Task: estimate the HSE06 result for Fe replacing Al (Fe_{Al}) in α-AlF3.
Answer: shortest Fe–F bond length, q = +2 1.74 Å, magnitude of the Fe displacement from its lattice site for defect charge +2 0.00 Å, shortest Fe–F bond length, q = +1 1.74 Å, magnitude of the Fe displacement from its lattice site for defect charge +1 0.00 Å, shortest Fe–F bond length, q = 0 1.91 Å and magnitude of the Fe displacement from its lattice site for defect charge 0 0.00 Å